Calculated properties

Within GGA-PBEsol, cubic Mn3Ga (Pm-3n) is found to have a net spin moment of 0.2 μ_B/atom. In the lab, Mn3Ga (D022, I4/mmm) shows a saturation moment per atom of 0.26 μB. Within PBE+U, trigonal BaZn2V2O8 (P-3m1) is found to have a net spin moment of 0.0 μ_B/atom. Within DFT-LDA, tetragonal RbFeBr4 (P4/mmm) is found to have a net spin moment of 0.0 μ_B/atom. Within PBE+U, BaCuCoF7 (C2) is found to have a net spin moment of 0.0 μ_B/atom. tetragonal NdZnSbO (P4/nmm) (under biaxial strain of +1.5% in the (001) plane, other dimensions fixed) was studied in DFT-LDA, where its net spin moment equals 0.8 μ_B/atom. monoclinic Cs2FeGaS4 (C2) (under biaxial strain of +3% in the (001) plane, other dimensions fixed) was studied in DFT-LDA, where its net spin moment equals 0.0 μ_B/atom. orthorhombic Na2CrO2 (Immm) was studied in optB88-vdW, where its net spin moment equals 0.7 μ_B/atom. Within DFT-LDA, trigonal Hf2ZrVSe8 (P-3m1) is found to have a net spin moment of 0.1 μ_B/atom. Within r2SCAN meta-GGA, Cu2NiSe3 (P-6m2) is found to have a net spin moment of 0.2 μ_B/atom. tetragonal Fe13Mn3 (P4/mmm) was studied in GGA-PBE, where its net spin moment equals 1.9 μ_B/atom. Na3GdCl6 (R-3) was studied in PBE+U, where its net spin moment equals 0.7 μ_B/atom. Within DFT-LDA, L12 MnNi3 (Pm-3m) is found to have a net spin moment of 1.1 μ_B/atom. Experimentally, it has a saturation moment per atom of 1.02 μB (atomically ordered).